DFT results

formula, case, method, remark, result
vacuum-separated HfO2 (111) slab containing 5 cation planes and constructed from the non-centrosymmetric orthorhombic structure (space group Pca2_1), "polar axis ∥ c, 1×2 cell (90 Å²), F⁻ added on the (+) face and O→F substitution on the (−) face, 3 each per cell", r²SCAN+rVV10, not checked against measurements; the k-mesh can miss a band edge, Eea relative to the bulk conduction-band edge (positively polarised face) 2.38 eV; electron affinity from the bulk CBM at the negative polar surface 1.66 eV
"substrate-free ZrO2 film 6 cation layers thick, cut parallel to the (100) plane of the non-polar Pbcn crystal", "indexing cell 5.0 × 5.6 × 5.2 Å, biaxial strain: +3%, adsorbates: none", HSE06 on r²SCAN+rVV10 geometries, not checked against measurements; the Pbcn crystal isn't quite a minimum; the k-mesh can miss a band edge, bulk-referenced electron affinity (average of the two surfaces) 2.66 eV
a free-standing (011) film of 8 cation layers cut from polar orthorhombic (Pca21) Hf0.5Zr0.5O2, "polar axis c, Hf and Zr in alternate planes, at +1.5% biaxial strain, with 1 × (OH⁻ added on the positive face and H⁺ added on the negative face) per 39 Å² cell", HSE06 on r²SCAN+rVV10 geometries, not checked against measurements; sensitive to the arrangement of H; the k-mesh can miss a band edge, Eea relative to the bulk conduction-band edge (positively polarised face) 2.53 eV; electron affinity from the bulk CBM at the negative polar surface 0.90 eV